First-principles data

## amorphous In-Ga-Zn oxide (In:Ga:Zn = 1:3:2), Ga atom (bonded to 4 O; 3.09 Å from the defect) at interstitial H (charge -1; as H on metal; nearest metals Zn at 1.6 Å, In at 2.1 Å, Ga at 2.4 Å, Ga at 3.1 Å and Ga at 3.2 Å)
HSE06 on r2SCAN geometries results
remark: such values missed their lab check; a learned potential made the glass; usually not the lowest form at this charge; includes a lasting rearrangement of the glass
⁷¹Ga quadrupolar coupling constant C_Q: 13.0 MHz

## non-crystalline InGaZnO4 formed by cooling at 270 kelvin per picosecond, Ga atom (bonded to 4 O; 3.28 Å from the defect) at an O vacancy holding one H (charge -1; as H on metal; the missing O was bonded to 1 In, 1 Ga and 1 Zn; nearest metals Zn at 1.5 Å, Ga at 2.0 Å, In at 2.8 Å, In at 3.2 Å and Ga at 3.3 Å)
LAK on r2SCAN geometries results
remark: such values missed their lab check; a learned potential made the glass; it may ionize in a larger cell; metals trap two of the electrons, and in HSE06 such forms are almost never as stable as charge +1
⁷¹Ga quadrupolar coupling constant C_Q: -22.4 MHz

## glassy Ga2O3, Ga atom (bonded to 4 O at 1.78 to 1.88 Å), quenched sample no. 3, free of defects
r2SCAN with semicore states results
remark: such values missed their lab check; a learned potential made the glass; the sign means little, as η is near 1
⁷¹Ga quadrupolar coupling constant C_Q: 19.1 MHz

## amorphous mixed oxide of indium, gallium and zinc in the atomic proportions 2:1:1, Ga atom (bonded to 4 O at 1.79 to 1.90 Å), quenched sample no. 5, free of defects
r2SCAN with semicore states results
remark: such values missed their lab check; a learned potential made the glass
⁷¹Ga quadrupolar coupling constant C_Q: 17.8 MHz